With r2SCAN+rVV10, we obtain for Mo (110) on top of graphite-structured C (0001) (remark: this method failed its lab check) an interfacial cleavage energy of 1.02 J m-2, a W_adh (upper limit 2 × metal surface energy) of 1.02 J m-2 and a contact angle (CA) of 134 deg. With r2SCAN+rVV10, we obtain for Cu (001) on top of LaScO₃ (010) a film–substrate separation of 1.78 angstrom.